Calculated properties

* orthorhombic Pt2CuZn (Cmmm): PBEsol (remark: without LO-TO splitting) highest zone-center phonon 238 cm-1
* tetragonal ordered Al0.8Ga0.2P (I-4): PBEsol (remark: without LO-TO splitting) highest zone-center phonon 436 cm-1
* Gd2S2Te (I4/mmm): PET-OMat-S (machine-learned potential) (remark: without LO-TO splitting) highest zone-center phonon 313 cm-1
* tetragonal MgCoPd2B (P4/mmm): PET-OMat-S (machine-learned potential) (remark: without LO-TO splitting) highest zone-center phonon 596 cm-1
* tetragonal La3Si2 (P4/mbm), at the lattice parameters of Pu3Si2: PET-OMat-S (machine-learned potential) (remark: without LO-TO splitting) highest zone-center phonon 438 cm-1
* tetragonal Ta2Re (I4/mmm): HSE12 (remark: without LO-TO splitting) highest zone-center phonon 225 cm-1
* hexagonal TaZn3 (P-6m2): PBEsol (remark: without LO-TO splitting) highest zone-center phonon 222 cm-1
* trigonal La2Pd6In (P-3m1): r2SCAN (remark: without LO-TO splitting) highest zone-center phonon 226 cm-1
* orthorhombic ScGeNO2 (Imma): MACE-MPA-0 (machine-learned potential) (remark: without LO-TO splitting) highest zone-center phonon 707 cm-1
* monoclinic C2H4N4 (P2_1/c), pressurized to 1.5 GPa: r2SCAN+D3(BJ) (remark: without LO-TO splitting) highest zone-center phonon 3347 cm-1
* tetragonal ScMn3Cu12 (P4/mmm): MACE-MPA-0 (machine-learned potential) (remark: not the ground state; without LO-TO splitting) highest zone-center phonon 240 cm-1
* cubic LiZrRhPb (F-43m): rVV10 (remark: without LO-TO splitting) highest zone-center phonon 343 cm-1
* alpha-tetrathiafulvalene (C6H4S4) (P2_1/c), pressurized to 4 GPa: r2SCAN+D3(BJ) (remark: without LO-TO splitting) highest zone-center phonon 3255 cm-1
* tetragonal CdY2GaO (P4/mmm): PBEsol (remark: without LO-TO splitting) highest zone-center phonon 404 cm-1
* tetragonal Ga2AlAs3 (I-4m2): GFN1-xTB (tight binding) (remark: without LO-TO splitting) highest zone-center phonon 334 cm-1
* Mn2N (P63/mmc): PBEsol (remark: without LO-TO splitting) highest zone-center phonon 609 cm-1
* MnAlSi (P4/nmm): PET-OMat-S (machine-learned potential) (remark: without LO-TO splitting) highest zone-center phonon 417 cm-1
* tetragonal SrNiSn2Ge (I4mm): PET-OMat-S (machine-learned potential) (remark: without LO-TO splitting) highest zone-center phonon 231 cm-1
* tetragonal Sc3CoAu2 (P4/mmm): MACE-MPA-0 (machine-learned potential) (remark: without LO-TO splitting) highest zone-center phonon 226 cm-1
* Sb6S2Te7 (C2/m): MACE-MPA-0+D3(BJ) (machine-learned potential) (remark: without LO-TO splitting) highest zone-center phonon 208 cm-1
* Y4Hf3 (I4/mmm): PBEsol (remark: without LO-TO splitting) highest zone-center phonon 123 cm-1
* BaCaCdAs2 (Cmc21): PET-MAD-S 1.6 (machine-learned potential) (remark: without LO-TO splitting) highest zone-center phonon 237 cm-1
* orthorhombic ordered Cs0.5Na2.5As (Immm): r2SCAN (remark: without LO-TO splitting) highest zone-center phonon 239 cm-1
* orthorhombic Fe7Ni5 (Pmm2): EAM (force field) (remark: without LO-TO splitting) highest zone-center phonon 304 cm-1
* Ba2PtNi3 (R-3m): MACE-MPA-0 (machine-learned potential) (remark: without LO-TO splitting) highest zone-center phonon 143 cm-1
* monoclinic ordered Mg0.25Zn0.75O (Pm), under uniaxial strain of -0.75% in the [001] direction: PBEsol (remark: without LO-TO splitting) highest zone-center phonon 550 cm-1
* ScBN2 (R3m): r2SCAN (remark: without LO-TO splitting) highest zone-center phonon 1003 cm-1
* tetragonal Pb5CdSe3S3 (P4/mmm): PBEsol (remark: without LO-TO splitting) highest zone-center phonon 196 cm-1
* hcp Co: PBEsol (remark: without LO-TO splitting) highest zone-center phonon 268 cm-1
* orthorhombic Y4AgAl3 (Pmm2): PET-OMat-S (machine-learned potential) (remark: without LO-TO splitting) highest zone-center phonon 301 cm-1
* monoclinic K2Ga2As3 (P2_1/c), under uniaxial strain of +2.25% in the [100] direction: PBEsol (remark: without LO-TO splitting) highest zone-center phonon 250 cm-1
* cubic Na3CaYSe4 (P-43m): PBEsol (remark: without LO-TO splitting) highest zone-center phonon 263 cm-1